PET-MAD-S 1.6+D3(BJ) (machine-learned potential) run on Nb3VS10 (Pm, #6) finished: atomic volume = 26.7 Å^3/atom
HSE06 hybrid DFT run on Nb3V2C2N3 (P3m1, #156), neutral vanadium antisite on the Nb site (site 3 of 3), 40-atom cell finished: density of states within about 0.4 eV of the Fermi energy = 0.405 states/eV per atom
DFT-LDA run on L12 Mn3Sb (Pm-3m), (111) surface, 6.5 Å film (remark: doubtful: it includes the strain energy of another functional's geometry) finished: surface energy γ = 1.16 J/m2
r²SCAN+rVV10 run on Pt3NiCuAl7 (Amm2), neutral Pt vacancy (next to 7 Al and 1 Ni), 24-atom cell, from the pure elements (remark: doubtful: it includes the strain energy of another functional's geometry) finished: E_form = 3.81 eV
HSE06+D3(BJ) run on ZrCl (P-3m1), sheet, 3 layers finished: theoretical band gap Eg = 0.00 eV
DFT (PBEsol) run on Sr3Au2Sn(101) (P4/mmm, #123), 3.6 Å film (remark: doubtful) finished: density of states within about 0.2 eV of the Fermi energy = 0.671 states/eV per atom
mBEEF run on Hf2B3C (Imm2, #44) (remark: doubtful: it includes the strain energy of another functional's geometry) finished: heat of formation = -0.65 eV atom⁻¹
DFT (PBEsol) run on YAu2Al3 (P6/mmm, #191) finished: density of states within about 0.4 eV of the Fermi energy = 0.276 states/eV per atom